Calculated properties

Task: estimate the PBEsol on HSE06 geometries result for the point defect Pd_{Ga} in GaAs (charge -1, spin 1, about C3v symmetry, nucleus: As with 3 Ga at 2.41 Å and 1 Pd at 2.46 Å, 2.46 Å from the atom with the most spin) (remark: the ground state is unsure; sensitive to the k-mesh; rough, as it's sensitive to the k-mesh; the isotropic part lacks core polarization; in a test radical the isotropic part was over 25% off the all-electron value).
Answer: ⁷⁵As isotropic hyperfine coupling constant a_iso -13.7 MHz and axial hyperfine interaction parameter b for ⁷⁵As (where A∥ = a + 2b) -2.43 MHz

Q: What does DD-PBE0 on HSE06 geometries give for the (Ga_{Si} + As_{Si}) complex in low quartz (SiO₂) (charge +1, spin 1/2, about C1 symmetry, nucleus: As with 4 O at 1.65 to 1.68 Å, part of the defect, 4.39 Å from the atom with the most spin) (remark: HSE06, which gave the structure, may spread the hole too far; the isotropic part lacks core polarization)?
A: The ⁷⁵As isotropic hyperfine coupling constant a_iso is -1.41 MHz and the axial hyperfine interaction parameter b for ⁷⁵As (where A∥ = a + 2b) is 0.17 MHz.